Simulation summary

Crystal & Symmetry & System & Method & Remark & Result \\
\hline
Pb2CdO2Cl2 & C2/m & (20-3) surface, ending in Cl over O, from the bulk band edges & r2SCAN+rVV10 & - & electron affinity (EA) 3.67 eV \\
GaAl₂As₃ & Cc, no. 9 & oxygen on the arsenic site (O_As), Wyckoff position 4a (0.37, 0.25, 0.63) & r2SCAN with HSE06 band edges & further charges may be stable & charge-state transition level (+1/-1) referenced to the VBM 1.19 eV; charge-state transition level (+1/-1) under the CBM 0.89 eV \\
SrZr₀.₁₂₅Hf₀.₈₇₅O₃ & I4/mcm, no. 140 & random alloy & r2SCAN & The cell didn't keep the structure that is given, since the atoms of one kind of site moved 0.35 Å together, so its values are those of a distorted form & heat of mixing -3.5 meV/atom; solid-solution interaction parameter W -0.159 eV per shared site; mass density 7.34 g/cc; relative volume of mixing ΔV_mix/V_Vegard 0.0 % \\
LaAs₀.₅V₀.₅O₄ & P2₁/c, no. 14 & random alloy & HSE06 & - & computed bandgap energy 5.29 eV \\